Relaxed structures from a DFT study of these cases, among others:
- the reaction 1/2 H2(g) → H(surface) on initially bare Cu(110), after adsorbing 1.4 H per nm²
- the reaction H(g) → H(surface) on initially bare Cu(110), after adsorbing 1.4 H per nm²
- the removal of one surface atom as Cu(g) on initially bare Cu(110), after adsorbing 1.4 H per nm²
- the removal of one surface atom as CuH(g) on initially bare Cu(110), after adsorbing 1.4 H per nm²
- the removal of one surface atom as Cu(g) on bare Cu(110)
- the reaction 1/2 H2(g) → H(surface) on initially bare Cu(110), after adsorbing 2.8 H per nm²
- the reaction H(g) → H(surface) on initially bare Cu(110), after adsorbing 2.8 H per nm²
- the removal of one surface atom as Cu(g) on initially bare Cu(110), after adsorbing 2.8 H per nm²

They can include metastable forms and reference structures, such as a clean host or a free molecule. Learned potentials proposed many of the starting structures, and made any amorphous part.

The surface at one coverage (Cu64H), relaxed in r2SCAN+rVV10 with the first 24 atoms held:
65
Lattice="10.07 0 0 0 7.1206 0 0 0 28" pbc="T T F"
Cu 1.259 1.78 2
Cu 3.776 1.78 2
Cu 6.294 1.78 2
Cu 8.811 1.78 2
Cu 1.259 5.34 2
Cu 3.776 5.34 2
Cu 6.294 5.34 2
Cu 8.811 5.34 2
Cu 0 0 3.259
Cu 2.518 0 3.259
Cu 5.035 0 3.259
Cu 7.552 0 3.259
Cu 0 3.56 3.259
Cu 2.518 3.56 3.259
Cu 5.035 3.56 3.259
Cu 7.552 3.56 3.259
Cu 1.259 1.78 4.517
Cu 3.776 1.78 4.517
Cu 6.294 1.78 4.517
Cu 8.811 1.78 4.517
Cu 1.259 5.34 4.517
Cu 3.776 5.34 4.517
Cu 6.294 5.34 4.517
Cu 8.811 5.34 4.517
Cu 5.031 0 5.772
Cu 7.557 0 5.772
Cu 0.003 3.564 5.773
Cu 2.514 3.564 5.773
Cu 5.036 3.56 5.768
Cu 7.552 3.56 5.768
Cu 0.002 7.117 5.768
Cu 2.516 7.117 5.768
Cu 1.259 1.781 7.031
Cu 3.772 1.784 7.035
Cu 6.294 1.773 7.035
Cu 8.816 1.784 7.035
Cu 3.777 5.341 7.031
Cu 6.294 5.337 7.036
Cu 8.811 5.341 7.031
Cu 1.259 5.346 7.068
Cu 0.003 3.576 8.282
Cu 2.516 3.576 8.282
Cu 5.035 3.555 8.267
Cu 7.553 3.555 8.267
Cu 2.521 7.118 8.27
Cu 5.035 7.113 8.273
Cu 7.554 7.113 8.272
Cu 10.068 7.118 8.27
Cu 1.26 1.789 9.544
Cu 3.782 1.763 9.578
Cu 6.295 1.777 9.576
Cu 8.808 1.763 9.578
Cu 3.785 5.328 9.581
Cu 6.295 5.332 9.588
Cu 8.805 5.328 9.581
Cu 1.26 5.325 9.675
Cu 2.526 0.028 10.749
Cu 10.064 0.028 10.749
Cu 2.533 3.498 10.73
Cu 5.039 3.545 10.718
Cu 7.551 3.545 10.718
Cu 10.057 3.499 10.73
Cu 5.037 7.118 10.715
Cu 7.553 7.118 10.715
H 1.261 6.17 11.292

The surface at one coverage (Cu64H2), relaxed in r2SCAN+rVV10 with the first 24 atoms held:
66
Lattice="10.07 0 0 0 7.1206 0 0 0 28" pbc="T T F"
Cu 1.259 1.78 2
Cu 3.776 1.78 2
Cu 6.294 1.78 2
Cu 8.811 1.78 2
Cu 1.259 5.34 2
Cu 3.776 5.34 2
Cu 6.294 5.34 2
Cu 8.811 5.34 2
Cu 0 0 3.259
Cu 2.518 0 3.259
Cu 5.035 0 3.259
Cu 7.552 0 3.259
Cu 0 3.56 3.259
Cu 2.518 3.56 3.259
Cu 5.035 3.56 3.259
Cu 7.552 3.56 3.259
Cu 1.259 1.78 4.517
Cu 3.776 1.78 4.517
Cu 6.294 1.78 4.517
Cu 8.811 1.78 4.517
Cu 1.259 5.34 4.517
Cu 3.776 5.34 4.517
Cu 6.294 5.34 4.517
Cu 8.811 5.34 4.517
Cu 0 0 5.773
Cu 2.523 0.004 5.767
Cu 5.035 0 5.765
Cu 0 3.56 5.764
Cu 2.521 3.555 5.772
Cu 5.035 3.56 5.776
Cu 7.548 3.565 5.772
Cu 7.546 7.116 5.767
Cu 1.257 1.774 7.026
Cu 6.293 1.778 7.027
Cu 8.806 1.788 7.032
Cu 1.263 5.332 7.032
Cu 3.775 5.342 7.027
Cu 8.812 5.347 7.026
Cu 3.781 1.776 7.067
Cu 6.288 5.344 7.067
Cu -0.001 0 8.267
Cu 5.034 0 8.273
Cu 7.554 0.004 8.266
Cu 2.52 3.538 8.275
Cu -0.001 3.56 8.258
Cu 5.034 3.56 8.287
Cu 7.548 3.581 8.275
Cu 2.514 7.117 8.266
Cu 6.298 1.796 9.542
Cu 3.769 5.325 9.541
Cu 1.25 1.787 9.567
Cu 8.815 1.77 9.572
Cu 1.252 5.35 9.571
Cu 8.816 5.333 9.566
Cu 3.772 1.772 9.659
Cu 6.295 5.349 9.659
Cu 7.562 0.037 10.739
Cu 10.068 -0.001 10.704
Cu 7.567 3.516 10.717
Cu 2.499 3.605 10.717
Cu 5.033 3.56 10.728
Cu 10.068 3.56 10.707
Cu 2.504 7.083 10.74
Cu 5.033 -0.001 10.808
H 3.757 0.961 11.293
H 6.309 6.156 11.291

The surface at one coverage (Cu64H4), relaxed in r2SCAN+rVV10 with the first 24 atoms held:
68
Lattice="10.07 0 0 0 7.1206 0 0 0 28" pbc="T T F"
Cu 1.259 1.78 2
Cu 3.776 1.78 2
Cu 6.294 1.78 2
Cu 8.811 1.78 2
Cu 1.259 5.34 2
Cu 3.776 5.34 2
Cu 6.294 5.34 2
Cu 8.811 5.34 2
Cu 0 0 3.259
Cu 2.518 0 3.259
Cu 5.035 0 3.259
Cu 7.552 0 3.259
Cu 0 3.56 3.259
Cu 2.518 3.56 3.259
Cu 5.035 3.56 3.259
Cu 7.552 3.56 3.259
Cu 1.259 1.78 4.517
Cu 3.776 1.78 4.517
Cu 6.294 1.78 4.517
Cu 8.811 1.78 4.517
Cu 1.259 5.34 4.517
Cu 3.776 5.34 4.517
Cu 6.294 5.34 4.517
Cu 8.811 5.34 4.517
Cu 5.042 0 5.761
Cu 7.545 0 5.761
Cu 2.522 3.565 5.771
Cu 5.032 3.559 5.777
Cu 7.555 3.559 5.777
Cu 10.065 3.565 5.771
Cu 0.001 7.117 5.771
Cu 2.516 7.117 5.771
Cu 1.258 1.8 7.031
Cu 3.776 1.772 7.017
Cu 8.81 1.772 7.017
Cu 1.258 5.342 7.024
Cu 6.293 5.345 7.022
Cu 6.293 1.778 7.066
Cu 3.781 5.337 7.061
Cu 8.805 5.337 7.061
Cu 2.521 3.575 8.285
Cu 5.036 3.553 8.28
Cu 7.55 3.554 8.28
Cu 10.064 3.575 8.285
Cu 2.519 7.118 8.261
Cu 5.036 7.116 8.265
Cu 7.55 7.115 8.265
Cu 10.066 7.118 8.261
Cu 1.257 1.744 9.538
Cu 3.767 1.806 9.527
Cu 8.818 1.806 9.527
Cu 1.257 5.339 9.539
Cu 6.292 5.32 9.533
Cu 6.292 1.745 9.642
Cu 3.771 5.33 9.644
Cu 8.813 5.329 9.644
Cu 0 0.034 10.721
Cu 2.514 0.034 10.721
Cu 5.027 3.545 10.71
Cu 7.556 3.545 10.71
Cu 0.039 3.5 10.783
Cu 2.474 3.5 10.783
Cu 5.028 7.11 10.79
Cu 7.556 7.11 10.79
H 6.292 0.963 11.306
H 3.755 6.148 11.281
H 8.829 6.148 11.281
H 1.257 3.558 11.87

The surface at one coverage (Cu64H6), relaxed in r2SCAN+rVV10 with the first 24 atoms held:
70
Lattice="10.07 0 0 0 7.1206 0 0 0 28" pbc="T T F"
Cu 1.259 1.78 2
Cu 3.776 1.78 2
Cu 6.294 1.78 2
Cu 8.811 1.78 2
Cu 1.259 5.34 2
Cu 3.776 5.34 2
Cu 6.294 5.34 2
Cu 8.811 5.34 2
Cu 0 0 3.259
Cu 2.518 0 3.259
Cu 5.035 0 3.259
Cu 7.552 0 3.259
Cu 0 3.56 3.259
Cu 2.518 3.56 3.259
Cu 5.035 3.56 3.259
Cu 7.552 3.56 3.259
Cu 1.259 1.78 4.517
Cu 3.776 1.78 4.517
Cu 6.294 1.78 4.517
Cu 8.811 1.78 4.517
Cu 1.259 5.34 4.517
Cu 3.776 5.34 4.517
Cu 6.294 5.34 4.517
Cu 8.811 5.34 4.517
Cu 2.518 0.004 5.777
Cu 0.001 3.564 5.777
Cu 2.521 3.558 5.768
Cu 5.035 3.561 5.763
Cu 7.551 3.567 5.775
Cu 5.037 7.119 5.78
Cu 7.553 7.113 5.771
Cu 10.067 7.118 5.767
Cu 1.256 1.794 7.033
Cu 3.78 1.775 7.045
Cu 6.297 1.782 7.032
Cu 8.809 1.769 7.017
Cu 3.777 5.335 7.021
Cu 8.812 5.341 7.047
Cu 1.264 5.351 7.033
Cu 6.289 5.345 7.066
Cu 2.526 0.014 8.285
Cu 2.524 3.561 8.275
Cu 5.028 3.553 8.258
Cu 7.565 3.571 8.273
Cu 10.06 3.581 8.285
Cu 5.032 7.115 8.299
Cu 7.552 7.097 8.287
Cu 10.068 7.115 8.271
Cu 1.24 1.76 9.515
Cu 6.311 1.757 9.512
Cu 8.821 1.786 9.534
Cu 1.278 5.32 9.528
Cu 3.771 1.776 9.614
Cu 6.272 5.304 9.615
Cu 3.766 5.369 9.556
Cu 8.821 5.36 9.642
Cu 7.564 3.486 10.727
Cu 0.028 0.021 10.817
Cu 5.066 0.013 10.785
Cu 7.548 0.066 10.827
Cu 0.031 3.513 10.765
Cu 5.004 3.545 10.78
Cu 2.487 3.561 10.809
Cu 2.486 7.093 10.769
H 3.775 2.512 11.246
H 6.292 4.44 11.269
H 8.815 6.135 11.256
H 1.284 0.027 11.858
H 6.286 0.172 11.853
H 1.235 3.555 11.854

The surface at one coverage (Cu64H8), relaxed in r2SCAN+rVV10 with the first 24 atoms held:
72
Lattice="10.07 0 0 0 7.1206 0 0 0 28" pbc="T T F"
Cu 1.259 1.78 2
Cu 3.776 1.78 2
Cu 6.294 1.78 2
Cu 8.811 1.78 2
Cu 1.259 5.34 2
Cu 3.776 5.34 2
Cu 6.294 5.34 2
Cu 8.811 5.34 2
Cu 0 0 3.259
Cu 2.518 0 3.259
Cu 5.035 0 3.259
Cu 7.552 0 3.259
Cu 0 3.56 3.259
Cu 2.518 3.56 3.259
Cu 5.035 3.56 3.259
Cu 7.552 3.56 3.259
Cu 1.259 1.78 4.517
Cu 3.776 1.78 4.517
Cu 6.294 1.78 4.517
Cu 8.811 1.78 4.517
Cu 1.259 5.34 4.517
Cu 3.776 5.34 4.517
Cu 6.294 5.34 4.517
Cu 8.811 5.34 4.517
Cu 0 0 5.77
Cu 2.518 0 5.77
Cu 5.035 0 5.77
Cu 7.553 0 5.77
Cu 0 3.56 5.77
Cu 2.518 3.56 5.77
Cu 5.035 3.56 5.77
Cu 7.553 3.56 5.77
Cu 1.259 1.793 7.03
Cu 3.776 1.771 7.045
Cu 6.294 1.793 7.03
Cu 8.811 1.771 7.045
Cu 3.776 5.331 7.045
Cu 8.811 5.331 7.045
Cu 1.259 5.353 7.029
Cu 6.294 5.353 7.029
Cu 2.523 3.559 8.278
Cu 5.029 3.559 8.278
Cu 7.558 3.559 8.278
Cu 10.064 3.559 8.278
Cu 2.523 7.12 8.278
Cu 5.029 7.12 8.278
Cu 7.558 7.12 8.278
Cu 10.064 7.12 8.278
Cu 1.258 1.731 9.509
Cu 6.293 1.731 9.509
Cu 1.258 5.291 9.508
Cu 6.293 5.291 9.508
Cu 3.776 1.782 9.598
Cu 8.811 1.782 9.599
Cu 3.776 5.342 9.598
Cu 8.811 5.342 9.598
Cu 0.036 3.52 10.81
Cu 2.482 3.52 10.809
Cu 5.071 3.52 10.81
Cu 7.517 3.52 10.809
Cu 0.036 7.08 10.809
Cu 2.482 7.079 10.809
Cu 5.071 7.08 10.809
Cu 7.517 7.079 10.809
H 3.776 2.502 11.224
H 8.812 2.502 11.224
H 3.776 6.061 11.225
H 8.812 6.061 11.225
H 1.259 0.033 11.878
H 6.294 0.04 11.877
H 1.259 3.595 11.878
H 6.294 3.602 11.877

The surface at one coverage (Cu64H12), relaxed in r2SCAN+rVV10 with the first 24 atoms held:
76
Lattice="10.07 0 0 0 7.1206 0 0 0 28" pbc="T T F"
Cu 1.259 1.78 2
Cu 3.776 1.78 2
Cu 6.294 1.78 2
Cu 8.811 1.78 2
Cu 1.259 5.34 2
Cu 3.776 5.34 2
Cu 6.294 5.34 2
Cu 8.811 5.34 2
Cu 0 0 3.259
Cu 2.518 0 3.259
Cu 5.035 0 3.259
Cu 7.552 0 3.259
Cu 0 3.56 3.259
Cu 2.518 3.56 3.259
Cu 5.035 3.56 3.259
Cu 7.552 3.56 3.259
Cu 1.259 1.78 4.517
Cu 3.776 1.78 4.517
Cu 6.294 1.78 4.517
Cu 8.811 1.78 4.517
Cu 1.259 5.34 4.517
Cu 3.776 5.34 4.517
Cu 6.294 5.34 4.517
Cu 8.811 5.34 4.517
Cu 7.554 0 5.755
Cu 2.517 3.566 5.773
Cu 5.044 3.566 5.774
Cu 7.552 3.56 5.789
Cu 10.063 3.566 5.775
Cu 2.52 7.116 5.78
Cu 5.042 7.116 5.765
Cu 10.061 7.117 5.765
Cu 1.252 1.782 7.006
Cu 3.787 1.791 7.014
Cu 6.299 1.771 7.041
Cu 8.806 1.774 7.046
Cu 1.251 5.342 7.037
Cu 3.782 5.334 7.042
Cu 6.301 5.346 7.045
Cu 8.801 5.339 7.053
Cu 7.561 0.001 8.249
Cu 2.528 0 8.278
Cu 7.541 3.543 8.338
Cu 0.005 3.56 8.28
Cu 2.515 3.579 8.293
Cu 5.024 3.564 8.307
Cu 0.009 7.112 8.272
Cu 5.033 7.115 8.263
Cu 1.31 1.769 9.475
Cu 3.749 1.779 9.472
H 6.24 3.535 9.549
Cu 6.246 1.782 9.58
Cu 8.853 1.765 9.599
Cu 1.31 5.392 9.584
Cu 3.794 5.353 9.6
H 8.829 3.505 9.724
Cu 6.298 5.323 9.655
Cu 8.807 5.356 9.655
Cu 5.042 0.014 10.835
Cu 7.543 0.073 10.783
Cu 0.114 3.591 10.798
H 2.564 5.306 10.823
H 5.043 5.444 10.758
H 10.064 5.371 10.836
H 7.541 5.517 10.82
Cu 0.022 0.024 10.858
Cu 2.602 3.569 10.897
Cu 2.544 0.005 10.957
H 6.263 1.114 11.227
H 8.808 1.06 11.253
Cu 3.907 1.846 11.929
Cu 1.247 1.808 11.982
H 3.798 3.408 12.048
H 1.205 0.183 12.115
H 3.907 0.225 12.095
H 1.048 3.394 12.153

The surface at one coverage (Cu64H16), relaxed in r2SCAN+rVV10 with the first 24 atoms held:
80
Lattice="10.07 0 0 0 7.1206 0 0 0 28" pbc="T T F"
Cu 1.259 1.78 2
Cu 3.776 1.78 2
Cu 6.294 1.78 2
Cu 8.811 1.78 2
Cu 1.259 5.34 2
Cu 3.776 5.34 2
Cu 6.294 5.34 2
Cu 8.811 5.34 2
Cu 0 0 3.259
Cu 2.518 0 3.259
Cu 5.035 0 3.259
Cu 7.552 0 3.259
Cu 0 3.56 3.259
Cu 2.518 3.56 3.259
Cu 5.035 3.56 3.259
Cu 7.552 3.56 3.259
Cu 1.259 1.78 4.517
Cu 3.776 1.78 4.517
Cu 6.294 1.78 4.517
Cu 8.811 1.78 4.517
Cu 1.259 5.34 4.517
Cu 3.776 5.34 4.517
Cu 6.294 5.34 4.517
Cu 8.811 5.34 4.517
Cu 0 0 5.775
Cu 2.517 0 5.775
Cu 5.035 0 5.775
Cu 7.552 0 5.775
Cu 0 3.56 5.775
Cu 2.517 3.56 5.775
Cu 5.035 3.56 5.775
Cu 7.552 3.56 5.775
Cu 1.258 1.78 7.033
Cu 3.776 1.78 7.033
Cu 6.293 1.78 7.033
Cu 8.81 1.78 7.033
Cu 1.258 5.34 7.033
Cu 3.776 5.34 7.033
Cu 6.293 5.34 7.033
Cu 8.811 5.34 7.033
Cu -0.001 0 8.287
Cu 2.517 0 8.287
Cu 5.034 0 8.287
Cu 7.551 0 8.287
Cu -0.001 3.56 8.287
Cu 2.517 3.56 8.287
Cu 5.034 3.56 8.287
Cu 7.551 3.56 8.287
Cu 1.258 1.78 9.569
Cu 3.775 1.781 9.569
Cu 6.293 1.78 9.569
Cu 8.81 1.78 9.569
Cu 1.258 5.34 9.569
Cu 3.775 5.34 9.569
Cu 6.293 5.341 9.569
Cu 8.81 5.341 9.569
H -0.001 1.778 10.743
H 2.517 1.78 10.743
H 5.034 1.778 10.743
H 7.551 1.783 10.743
H -0.001 5.343 10.743
H 2.517 5.341 10.743
H 5.034 5.342 10.743
H 7.552 5.337 10.743
Cu 2.516 0 10.937
Cu 5.034 0.001 10.937
Cu 7.551 0 10.937
Cu 10.069 0 10.936
Cu 2.516 3.56 10.936
Cu 5.034 3.56 10.937
Cu 7.551 3.56 10.936
Cu 10.069 3.56 10.937
H 3.775 -0.001 11.961
H 6.293 0 11.961
H 8.81 -0.001 11.961
H 1.257 3.561 11.961
H 3.775 3.561 11.961
H 6.292 3.561 11.961
H 8.81 3.56 11.961
H 1.258 7.12 11.961
